When the initial uptake of tetrakis(dimethylamido)hafnium after the inhibitor hexafluoroacetylacetone (enol) (100 Pa; a full layer wherever it stays) on W(110) (bare) against a-Si3N4 terminated by NH2 at 4.3 per nm² and NH at 4.3 per nm² (precursor gas at 10 Pa) is calculated with transition-state theory on optB88-vdW//r2SCAN+rVV10 (no better than guessing on published processes) (remark: r2SCAN+rVV10 missed its lab check on sticking probabilities; first steps on ideal surfaces, not a film's selectivity; one patch of a glass that a learned potential made; the slab has a lower form; this approach missed its lab check on selectivity; uptake on Si3N4 may be too low; uptake on W(110) is rough), the log10[uptake rate on W(110) / uptake rate on Si3N4] at 150 °C is 22.5, the log10[uptake rate on W(110) / uptake rate on Si3N4] at 250 °C is 18.2 and the log10[uptake rate on W(110) / uptake rate on Si3N4] at 350 °C is 15.3.